Simulation summary

At the a mean-field microkinetic model on optB88-vdW//rev-vdW-DF2 (worse than guessing on published processes) level, thermally driven ALD of RuSi (pulse order: [RuCl₂(CO)₃]2, SiH₃N(CH₃)₂) on the CsCl-type RuSi(110) surface terminated by ruthenium and silicon (doses: 10 Pa for 2 s then 100 Pa for 10 s, with 5 s purges) (remark: this model missed its lab check; growth from the precursor alone may be false; the model has no sink for the precursor's carbon, so any that stays limits growth; some by-products' volatility is assumed; saturation is unsure, as dense layers rebuild the surface; self-limited growth, off the film's composition, with solid C favoured) shows a net growth per cycle (GPC) of Ru at 200 °C of 6.6 atoms/nm² and a net growth per cycle (GPC) of Si at 200 °C of 9.9 atoms/nm².
At the a mean-field microkinetic model on rev-vdW-DF2 (worse than guessing on published processes) level, thermal ALD of ruthenium on Ru(101̄5) with bis(ethylcyclopentadienyl)ruthenium as the precursor and O₂ as the co-reactant (doses: 10 Pa for 2 s then 100 Pa for 10 s, with 5 s purges) (remark: this model missed its lab check; every site acts as a step edge in the model; the precursor already loosens a ligand as it lands; the model has no sink for the precursor's carbon, so any that stays limits growth; saturation is unsure, as dense layers rebuild the surface; no growth of Ru, with solid RuO2 favoured; that may be false, as this functional puts deposition too far uphill) shows a net growth per cycle (GPC) of Ru at 100 °C of 0.00 atoms/nm².